First-principles data

Formula & Case & Method & Remark & r(Sn_attacked–O_leaving) [Å] & Separation between the Sn under attack and the incoming molecule's Cl [Å] & Separation of the migrating hydrogen from the molecule-derived chlorine [Å] & Leaving O–transferred H separation [Å] \\
\hline
SnO$_2$ with an amorphous structure & reaction Sn-O + HCl → Sn-Cl + H-O of one molecule with one Sn-O bond, at one 2.22 Å bond picked as typical, with the attacked Sn bonded to 7 O, and the leaving O to 3 Sn at angles of 113° and 139° to the bond, in the product & r2SCAN+rVV10 & a learned potential made the glass; other bonds change too; the molecule falls apart with no barrier; the attacked bond doesn't fully break & 2.33 & 2.62 & 3.52 & 0.98 \\